{"compound": "2H-AlN", "system": "B-vacancy pair (B_Al–V_N), charge +1, Cs symmetry, local vibrational mode: the 2nd highest of 2", "method": "r²SCAN", "remark": "may lie within the host's longitudinal optical band", "harmonic vibrational wavenumber [cm-1]": 947, "harmonic LVM frequency for ¹⁰B instead of ¹¹B at the defect B site [cm-1]": 974}
{"compound": "beta-Si3N4", "space_group": "P63/m", "system": "Hg on Si's site, charge +1, spin 3/2, about C1 symmetry, nucleus: N with 2 Si at 1.74 Å and 1 Hg at 2.13 Å, with the most spin", "method": "r²SCAN on HSE06 geometries", "remark": "the ground state is unsure; in a test radical the isotropic part was over 25% off the all-electron value", "isotropic part of the nitrogen-14 hyperfine tensor [MHz]": 18.6, "dipolar hyperfine coupling T of ¹⁴N (A∥ = A_iso + 2T) [MHz]": 10.4}
{"compound": "hydroxylated β-Ga2O3(010), with 5.8 terminal OH and 5.8 bridging OH per nm²", "system": "reaction O-GaEt2* + H2O2 → O-GaEt(OEt)* + H2O (oxidant's insertion; following O-H* + GaEt3 → O-GaEt2* + C2H6; the grafted Ga is bonded to one O and one OH of the surface), 1.37 nm² cell", "method": "r²SCAN+rVV10", "remark": "a structure isn't fully relaxed", "ZPE(TS) − ZPE(adsorbed state) [eV]": -0.11, "zero-point energy correction to the transition-state energy relative to the separated reactants [eV]": -0.02}
{"compound": "amorphous In-Ga-O with In:Ga = 2:1", "system": "O atom (bonded to 2 In and 2 Ga; to 1 In and 2 Ga without the defect; 2.46 Å from the defect) at interstitial H (charge -1; as a hydroxyl; nearest metals Ga at 2.3 Å, Ga at 2.4 Å, In at 2.6 Å, In at 2.8 Å and Ga at 3.0 Å)", "method": "r²SCAN", "remark": "such values missed their lab check; a learned potential made the glass; it may ionize in a larger cell; metals trap two of the electrons, and in HSE06 such forms are almost never as stable as charge +1; includes a lasting rearrangement of the glass", "NQCC C_Q for ¹⁷O [MHz]": 4.08, "electric field gradient asymmetry parameter": 0.86}
{"compound": "dissociation of adsorbed Al(C2H5)3 into adsorbed Al(C2H5)2 and C2H5 on the Al/Rh-terminated RhAl(110) surface bearing 3.0 CH2CHCH2 per nm²", "system": "1.01 nm² of surface per periodic cell", "method": "harmonic transition-state theory on optB88-vdW//rev-vdW-DF2", "remark": "the same calculation in rev-vdW-DF2 missed its lab check on clean surfaces' barriers; the barrier may be too high, as the path starts above the reactants' lowest state; no saddle was found on the path; may be too fast, as any rise to the separated fragments isn't counted", "log10 of the reactive sticking coefficient at 300 °C, neglecting site blocking by the layer": -2.0}
{"compound": "H-terminated diamond(111) (one H per surface C atom)", "system": "band of the C-H stretch of CH bonded to three C (5 modes per cell) at the reacting site before the step C-H* + Hf(NMe2)4 → C-Hf(NMe2)3* + HNMe2, cell covering 0.9 square nanometres", "method": "rev-vdW-DF2", "intensity-weighted average harmonic wavenumber [cm-1]": 2847}
{"compound": "diamond cubic Si", "system": "As-Pt pair (As_Si–Pt_Si), N↑ − N↓ equivalent to 1 μB at q = 0 and 2 μB at q = -1", "method": "HISS + one-dimensional multiphonon theory with HSE06 coupling", "remark": "the spin is unsure; such values missed their lab check badly, and real capture can be far faster", "direct nonradiative multiphonon electron capture cross section at T = 300 K, initial charge state 0 [cm²]": 1.4e-15}
{"compound": "Al on Si's site near the interface of SiO2 on the polar faces of Al0.25Ga0.75N", "system": "3.8 Å into the amorphous SiO2 from interface 2, the N face, (000-1), of Al0.25Ga0.75N against SiO2, at a site bonded to 4 O", "method": "HSE", "remark": "one site in one model; shallow levels aren't counted", "equilibrium charge state with E_F = E_VBM of Al0.25Ga0.75N [e]": 0.00, "most stable defect charge when the Fermi energy is at the bottom of the Al0.25Ga0.75N conduction band [e]": -1}
{"compound": "amorphous indium gallium zinc oxide with an atomic ratio of In:Ga:Zn = 1:3:6", "system": "O atom (bonded to 2 In and 2 Zn; 2.85 Å from the defect) at an O vacancy (charge 0; the missing O was bonded to 3 In and 1 Zn; nearest metals In at 2.0 Å, Zn at 2.4 Å, In at 2.5 Å, In at 2.5 Å and In at 3.0 Å)", "method": "HSE06 on r²SCAN geometries", "remark": "such values missed their lab check; a learned potential made the glass; it may ionize in a larger cell", "NQCC C_Q for ¹⁷O [MHz]": 2.71}
{"compound": "reaction Sc(Me-amd)Cp2* → Sc(cyclo[CCHCHCHCH])(Me-amd)(Cp)* + H* on Al/Sc-terminated Al3Sc(111) precovered with 3.4 C2H5 per nm²", "system": "2.03 nm² cell, Me-amd: N,N'-dimethylacetamidinate", "method": "harmonic transition-state theory on optB88-vdW//rev-vdW-DF2", "remark": "the same calculation in rev-vdW-DF2 missed its lab check on clean surfaces' barriers; may be too fast, as any rise to the separated fragments isn't counted", "base-10 logarithm of the forward reaction rate constant in s⁻¹ at 200 °C": 0.6, "base-10 logarithm of the forward reaction rate constant in s⁻¹ at 300 °C": 3.0, "base-10 logarithm of the forward reaction rate constant in s⁻¹ at 400 °C": 4.6, "log10 of the reactive sticking coefficient at 300 °C, neglecting site blocking by the layer": -7.3}
{"compound": "surface step SiH2I2* → SiHI2* + H* on the Ni termination of δ-Ni2Si(100) (cell axes b < a < c) covered beforehand with 2.9 CH2CHCH2 per nm²", "system": "1.05 nm² of surface per periodic cell", "method": "harmonic transition-state theory on RPBE//rev-vdW-DF2", "remark": "the layer rearranges into a higher form than its reference, and a lower one may exist; it may split as it lands", "base-10 logarithm of the forward reaction rate constant in s⁻¹ at 200 °C": 10.8, "base-10 logarithm of the forward reaction rate constant in s⁻¹ at 300 °C": 11.2, "base-10 logarithm of the forward reaction rate constant in s⁻¹ at 400 °C": 11.5}
{"compound": "NbSi2", "space_group": "P6_222, No. 180", "system": "Cr interstitial migration", "method": "RPBE on r²SCAN geometries", "remark": "not checked against measurements", "E_m along [001] [eV]": 1.63, "barrier to long-range 3D migration [eV]": 1.77, "dissolution energy of Cr at the rate-limiting saddle point (reference: bulk chromium) [eV]": 4.30}
{"compound": "monoclinic HfO2", "system": "N-Sn pair (N_O–Sn_Hf), charge 0, spin 1/2, on the O site with 3 Hf at a mean 2.08 Å, about C1 symmetry, nucleus: O with 4 Hf at 2.14 to 2.25 Å, 3.0 Å from the atom with the most spin", "method": "PBEsol on HSE06 geometries", "remark": "this charge is never the stable one", "Fermi contact hyperfine coupling a_iso of ¹⁷O [MHz]": -3.35, "anisotropic part b of the ¹⁷O hyperfine interaction (A∥ = a_iso + 2b) [MHz]": -2.58, "¹⁷O NQCC [MHz]": -0.79, "integrated spin magnetization in the atom's Voronoi volume [electrons]": 0.016}
{"compound": "one F atom on free-standing monolayer h-BN with a single-ring six-atom nanopore", "method": "RPBE-D3(0) on r²SCAN+rVV10 geometries", "remark": "barely checked against measurements", "BE at the most stable site (vs. gas-phase atom, positive if bound) [eV]": 5.39, "energy relative to ½ F2, at its deepest site [eV]": -4.41, "energy relative to an adatom on the pristine sheet, at its deepest site [eV]": -3.59}
{"compound": "BCl3 adsorbate on hydroxylated α-phase Al2O3(0001) with surface densities of 5.1 nm⁻² terminal OH and 5.1 nm⁻² bridging OH", "system": "coverage 0.73 per nm², reacted: split into BCl2 (on O) and Cl (on Al), 1 B-Cl bond opened", "method": "r²SCAN+rVV10", "remark": "not checked against measurements; other products may be lower", "reactive adsorption energy E_ads vs. gas-phase adsorbate (more negative = stronger binding) [eV]": -2.27}
{"compound": "reaction Ni(tmeda)Cl2* → Ni(tmeda)Cl* + Cl* on Al/Ni-terminated NiAl(110) precovered with 5.5 C2H5 per nm²", "system": "1.64 nm² cell, tmeda: tetramethylethylenediamine", "method": "r²SCAN+rVV10//rev-vdW-DF2", "remark": "the same calculation in rev-vdW-DF2 missed its lab check on clean surfaces' barriers; the layer has a lower arrangement that the search missed; the saddle has no imaginary mode on a rigid slab; the layer rearranges into a higher form than its reference, and a lower one may exist; the search may have missed a lower arrangement of the layer; may be bound too weakly, as this method favours another spin", "activation energy from the adsorbed reactant [eV]": 0.54}
{"compound": "amorphous In-Zn-O with In:Zn = 1:1", "system": "O atom (bonded to 2 In and 2 Zn; 3.50 Å from the defect) at interstitial H (charge -1; as a hydroxyl; nearest metals Zn at 2.5 Å, Zn at 2.7 Å, In at 2.8 Å, In at 2.8 Å and In at 3.0 Å)", "method": "r²SCAN", "remark": "such values missed their lab check; a learned potential made the glass; it may ionize in a larger cell; metals trap two of the electrons, and in HSE06 such forms are almost never as stable as charge +1", "NQCC C_Q for ¹⁷O [MHz]": 4.04, "electric field gradient asymmetry parameter": 0.15}
{"compound": "metathesis reaction MoH3Cl + AlH3 → MoH4 + AlH2Cl in the gas phase", "method": "PW6B95-D3(BJ)//ωB97X-D3(BJ)", "remark": "not checked against measurements", "Δ_rH(298 K) [kJ/mol]": -2.8}
{"compound": "bond-switch-generated a-SiO2 of normal density", "system": "one HF molecule, lowest-energy site in one cell, centered 2.64 Å from the nearest atom of the pristine glass, shortest contact H–O 1.75 Å", "method": "r²SCAN on r²SCAN+rVV10 geometries", "remark": "not checked against measurements; the glass is a bond-switching model", "gas insertion energy E_ins (w.r.t. the free gas, negative for binding) [eV]": -0.36}
{"compound": "Al-substituted polar orthorhombic Hf0.25Zr0.75O2 with Al on 6.25% of cation sites and 1.56% of the O sites vacant to compensate it", "system": "no applied stress, random alloy modelled by one Zr23Hf7Al2O63 SQS, single-domain, axis convention: 1 the longest axis, 3 parallel to P on the fluorite-referenced branch", "method": "GGA-PBEsol", "remark": "not checked against measurements; functionals disagree widely", "e33 [C m⁻²]": -1.45}
{"compound": "Co(CH2CHCH2)(CO)3* → Co(CH2CHCH2)(CO)2* + CO* on Si-terminated CoSi2(111) with 2.7 N(CH3)2 nm⁻² preadsorbed", "system": "1.49 nm² of surface per periodic cell", "method": "harmonic transition-state theory on RPBE//rev-vdW-DF2", "remark": "the path may rise further; only an estimate, as no saddle converged; may be too fast, as any rise to the separated fragments isn't counted; the reactant is unbound in this method, so this means little", "base-10 logarithm of the forward reaction rate constant in s⁻¹ at 200 °C": 0.8, "base-10 logarithm of the forward reaction rate constant in s⁻¹ at 300 °C": 2.5, "base-10 logarithm of the forward reaction rate constant in s⁻¹ at 400 °C": 3.8}
{"compound": "V_O in a-In-Ga-Sn-O (In:Ga:Sn = 4:1:1)", "system": "no. of sampled sites that can trap electrons: 22, Fermi level position: CBM", "method": "HSE", "remark": "a learned potential made the glass; not checked against measurements", "percentage of sites favoring the +2 charge state energetically [%]": 86, "percentage of sites favoring the 0 charge state energetically [%]": 14}
{"compound": "AlP (F-43m) with Te replacing 3.12% of the P atoms (7.6×10²⁰ cm⁻³)", "system": "neutral dopants on a regular lattice, r2SCAN cell of the dopant-free crystal, SOC off", "method": "LAK on r²SCAN geometries", "remark": "not checked against measurements", "change in VBM energy due to doping, with the host atom cores as reference [eV]": -0.037, "spectral weight retained by the valence band edge [%]": 100, "atom-projected weight of Te at the valence band edge E_V [%]": 3.8, "energy shift of the bottom of the conduction band on doping, with the cores of the host atoms lined up [eV]": -0.059, "conduction-band-edge spectral weight after doping [%]": 99, "Te character at the bottom of the conduction band [%]": 2.6}
{"compound": "amorphous indium gallium zinc oxide with an atomic ratio of In:Ga:Zn = 5:1:6", "system": "Zn atom (bonded to 4 O at 1.90 to 2.07 Å) (the higher in coupling of 2 such), quenched, defect-free, sample ID 5", "method": "LAK on r²SCAN geometries", "remark": "such values missed their lab check; a learned potential made the glass; the sign means little, as η is near 1", "⁶⁷Zn NQCC (C_Q) [MHz]": 21.8}